{"formula": "Tl2PbNb2O7", "sg": "C2/m", "xc": "r²SCAN+rVV10", "hole effective mass mh* at 11° to the [10−1] axis [mₑ]": 0.44, "m*h,b [mₑ]": 0.75, "hole effective mass mh* at 26° to the [101] axis [mₑ]": 1.1}
{"formula": "LaGa", "sg": "Pm-3m", "xc": "r2SCAN meta-GGA", "unscreened Drude ħω_p [eV]": 3.72, "lowest plasmon excitation energy [eV]": 12.52, "threshold photon energy ħω_ib for interband absorption [eV]": 0.43, "negative of the ratio of the real to the imaginary part of the permittivity at 633 nm": 0.09, "opaque-surface solar absorptance α_sol [%]": 37, "daylight transmission at 10 nm thickness [%]": 17}
{"formula": "Sc7Ir2Te2", "sg": "Imm2", "xc": "r2SCAN meta-GGA", "per-atom electron population of the occupied Sc(3d) states": 1.8, "occupied Sc 3d band center relative to the Fermi level [eV]": -1.94, "per-atom electron population of the occupied Ir(5d) states": 8.1, "occupied Ir 5d band center relative to the Fermi level [eV]": -2.90, "per-atom electron population of the occupied Te(5s) states": 1.7, "occupied Te 5s band center relative to the Fermi level [eV]": -12.50}
{"formula": "KUCl4", "sg": "C2/c", "xc": "r²SCAN+U", "hull distance [meV per atom]": 93, "ρ [g/cm^3]": 3.87}
{"formula": "NaCu₂AsS₄", "sg": "I-42m", "xc": "r2SCAN meta-GGA", "nearest-neighbour bond length d(As–S) [angstrom]": 2.21, "nearest-neighbour bond length d(Cu–S) [angstrom]": 2.32, "nearest-neighbour bond length d(Na–S) [angstrom]": 2.70}
{"formula": "C₂₂H₁₆N₂O₂", "sg": "P-1", "xc": "r²SCAN+rVV10", "C44 [GPa]": 5.9, "C55 [GPa]": 12.2, "C66 [GPa]": 10.7, "C14 [GPa]": 1.5, "C15 [GPa]": -0.5, "C16 [GPa]": 1.1}
{"formula": "CsMgAs", "sg": "P4/nmm", "xc": "r²SCAN+rVV10", "formation energy [eV per atom]": -0.86}
{"formula": "La8Ga2Sb", "sg": "C2/m", "xc": "r2SCAN meta-GGA", "ωp [eV]": 2.20, "Fermi velocity vF (rms) [×10⁵ m/s]": 2.43, "bulk resistivity × electron mean free path [×10⁻¹⁶ Ω m²]": 26.5, "lowest Drude plasma frequency [eV]": 1.95, "plasma frequency along the direction where it is highest [eV]": 2.53, "figure of merit ρλ along the optimal transport axis [×10⁻¹⁶ Ω m²]": 20.4}